Simulation summary

LAK on r²SCAN geometries gives a Zn atom (bonded to 4 O at 1.92 to 1.99 Å) (the higher in coupling of 2 such) in a-In-Zn-O (cation ratio In:Zn = 1:3) (quenched, defect-free, sample ID 6) (remark: such values missed their lab check; a learned potential made the glass) a quadrupole coupling C_Q of ⁶⁷Zn of 19.7 MHz.